According to r²SCAN, Sc5Bi4S [I4/mmm, tetragonal] has a density of states within about 0.2 eV of the Fermi level of 0.279 states/eV per atom, a shear modulus (Hill average) of 39.38 GPa, a Young's modulus (Hill average) of 98.62 GPa, an elastic constant C11 of 113.3 GPa, an elastic constant C12 of 58.30 GPa and an elastic constant C13 of 26.98 GPa.
At the r²SCAN level, Ni3AuC [Pm-3m, cubic] (on the lattice of Ni3AuO) shows a mean distance to the nearest neighbour of 2.077 Å and a mean distance from the C site to its 6 nearest neighbours of 1.919 Å.